{"compound": "NiHfGe", "space_group": "F-43m", "system": "+2% (001) biaxial strain", "method": "r2SCAN", "wavenumber of the lowest-lying optical phonon at the Brillouin zone centre (negative if imaginary) [cm^-1]": 181.3}
{"compound": "AlB₃N₃P", "space_group": "Cm", "method": "PET-OMat-S (machine-learned potential)", "wavenumber of the lowest-lying optical phonon at the Brillouin zone centre (negative if imaginary) [cm^-1]": 150.3}
{"compound": "TiCaO₂Te", "space_group": "P3m1", "system": "under +2.25% shear between [0001] and [1-100]", "method": "SevenNet-0 (machine-learned potential)", "wavenumber of the lowest-lying optical phonon at the Brillouin zone centre (negative if imaginary) [cm^-1]": -66.33}
{"compound": "BiNbLi₂O₆", "space_group": "R-3", "system": "+2.25% (0001) biaxial strain, out-of-plane dimension fixed", "method": "PBE", "wavenumber of the lowest-lying optical phonon at the Brillouin zone centre (negative if imaginary) [cm^-1]": 110.6, "average ε_∞": 7.535, "orientationally averaged refractive index in the long-wavelength limit": 2.745}
{"compound": "Al₃PAs₂", "space_group": "P3m1", "system": "+1.5% (0001) biaxial strain", "method": "PBEsol", "wavenumber of the lowest-lying optical phonon at the Brillouin zone centre (negative if imaginary) [cm^-1]": 66.38, "average ε_∞": 9.221}
{"compound": "AlGaCu", "space_group": "F-43m", "method": "r2SCAN", "wavenumber of the lowest-lying optical phonon at the Brillouin zone centre (negative if imaginary) [cm^-1]": 192.7}
{"compound": "BAl5P6", "space_group": "Cm", "method": "GFN1-xTB (tight binding)", "wavenumber of the lowest-lying optical phonon at the Brillouin zone centre (negative if imaginary) [cm^-1]": 85.64}
{"compound": "rock-salt LiCl", "space_group": "Fm-3m", "system": "+2% biaxial strain in the (001) plane", "method": "PBE+D3(BJ)", "wavenumber of the lowest-lying optical phonon at the Brillouin zone centre (negative if imaginary) [cm^-1]": 174.4}
{"compound": "NiCdZn2O4", "space_group": "Amm2", "method": "PET-OMat-S (machine-learned potential)", "wavenumber of the lowest-lying optical phonon at the Brillouin zone centre (negative if imaginary) [cm^-1]": 42.02}
{"compound": "LiNbO3-type TaLiO₃", "system": "under uniaxial strain of -1.5% in the [11-20] direction", "method": "r2SCAN", "wavenumber of the lowest-lying optical phonon at the Brillouin zone centre (negative if imaginary) [cm^-1]": 146.6}
{"compound": "SiGe", "space_group": "Pmma", "system": "+1.2% (100) biaxial strain", "method": "PBE", "wavenumber of the lowest-lying optical phonon at the Brillouin zone centre (negative if imaginary) [cm^-1]": 101.2}
{"compound": "Cu₃Cl₂Br", "space_group": "Immm", "method": "GFN1-xTB (tight binding)", "wavenumber of the lowest-lying optical phonon at the Brillouin zone centre (negative if imaginary) [cm^-1]": 67.10}
{"compound": "lonsdaleite (C)", "space_group": "P63/mmc", "system": "+2% biaxial strain in the (0001) plane, other dimensions held", "method": "PBEsol", "wavenumber of the lowest-lying optical phonon at the Brillouin zone centre (negative if imaginary) [cm^-1]": 507.7}
{"compound": "wurtzite GaN", "space_group": "P6₃mc", "system": "-2% (0001) biaxial strain", "method": "GFN1-xTB (tight binding)", "wavenumber of the lowest-lying optical phonon at the Brillouin zone centre (negative if imaginary) [cm^-1]": 98.08}
{"compound": "GaSc₄YN₆", "space_group": "Cm", "method": "SevenNet-0+D3(BJ) (machine-learned potential)", "wavenumber of the lowest-lying optical phonon at the Brillouin zone centre (negative if imaginary) [cm^-1]": 87.14}
{"compound": "Li2AuSb", "space_group": "F-43m", "method": "PBEsol", "wavenumber of the lowest-lying optical phonon at the Brillouin zone centre (negative if imaginary) [cm^-1]": 92.65}
{"compound": "Fe₂Pd", "space_group": "P-3m1", "method": "EAM (force field)", "wavenumber of the lowest-lying optical phonon at the Brillouin zone centre (negative if imaginary) [cm^-1]": 83.03}
{"compound": "AlB2-type TiB₂", "system": "under 4 GPa", "method": "PBE", "wavenumber of the lowest-lying optical phonon at the Brillouin zone centre (negative if imaginary) [cm^-1]": 522.0}
{"compound": "GaAlAsSb", "space_group": "Pmm2", "method": "optB88-vdW", "wavenumber of the lowest-lying optical phonon at the Brillouin zone centre (negative if imaginary) [cm^-1]": 81.72}
{"compound": "Mg₂CaN₂", "space_group": "P-3m1", "method": "SevenNet-l3i5 (machine-learned potential)", "wavenumber of the lowest-lying optical phonon at the Brillouin zone centre (negative if imaginary) [cm^-1]": 187.9}
{"compound": "Al₂RhRu", "space_group": "P4/mmm", "method": "PBE", "wavenumber of the lowest-lying optical phonon at the Brillouin zone centre (negative if imaginary) [cm^-1]": 137.7}
{"compound": "ZrAl₂SrO₆", "space_group": "P-3m1", "method": "MACE-MPA-0 (machine-learned potential)", "wavenumber of the lowest-lying optical phonon at the Brillouin zone centre (negative if imaginary) [cm^-1]": 95.36}
{"compound": "beta-Si₃N₄", "system": "+2.4% (0001) biaxial strain, out-of-plane dimension fixed", "method": "non-SCC DFTB (tight binding)", "wavenumber of the lowest-lying optical phonon at the Brillouin zone centre (negative if imaginary) [cm^-1]": 151.8}
{"compound": "h-BN-type MgO", "system": "-2.4% (11-20) biaxial strain", "method": "PBE", "wavenumber of the lowest-lying optical phonon at the Brillouin zone centre (negative if imaginary) [cm^-1]": 286.2, "average ε_∞": 2.958, "orientationally averaged refractive index in the long-wavelength limit": 1.720, "experimental value": "unstrained MgO (fcc, Fm-3m): refractive index 1.736 (at 589 nm); unstrained MgO (phase not stated): electronic permittivity 2.95 (square of refractive index, labelled sodium D line)"}
{"compound": "BeSO₄", "space_group": "F-43m", "method": "PBE", "wavenumber of the lowest-lying optical phonon at the Brillouin zone centre (negative if imaginary) [cm^-1]": -137.9}
{"compound": "GaAl₂NP₂", "space_group": "P3m1", "system": "under 4.5 GPa", "method": "PET-OMAD-S+D3(BJ) (machine-learned potential)", "wavenumber of the lowest-lying optical phonon at the Brillouin zone centre (negative if imaginary) [cm^-1]": 69.76}
{"compound": "C11b CuHf₂", "system": "+0.8% (001) biaxial strain", "method": "r2SCAN", "wavenumber of the lowest-lying optical phonon at the Brillouin zone centre (negative if imaginary) [cm^-1]": 124.2}
{"compound": "InAl2AsSb2", "space_group": "P3m1", "method": "LDA", "wavenumber of the lowest-lying optical phonon at the Brillouin zone centre (negative if imaginary) [cm^-1]": 36.38}
{"compound": "NbWO₄", "space_group": "Cmmm", "method": "CHGNet 0.3.0 (machine-learned potential)", "remark": "doubtful: it relaxed to a cell whose proportions differ from the given one's by over 8%", "wavenumber of the lowest-lying optical phonon at the Brillouin zone centre (negative if imaginary) [cm^-1]": -86.59}
{"compound": "rock-salt PbSe", "space_group": "Fm-3m", "system": "+2% biaxial strain in the (001) plane", "method": "revTPSS", "wavenumber of the lowest-lying optical phonon at the Brillouin zone centre (negative if imaginary) [cm^-1]": 25.90}
{"compound": "rutile SnO₂", "space_group": "P4₂/mnm", "system": "+1% (110) biaxial strain", "method": "rigid-ion Morse (force field)", "wavenumber of the lowest-lying optical phonon at the Brillouin zone centre (negative if imaginary) [cm^-1]": 169.6}
{"compound": "MoSSe", "system": "2D sheet, strained +0.5% along both in-plane axes", "method": "Stillinger-Weber (force field)", "wavenumber of the lowest-lying optical phonon at the Brillouin zone centre (negative if imaginary) [cm^-1]": 201.4}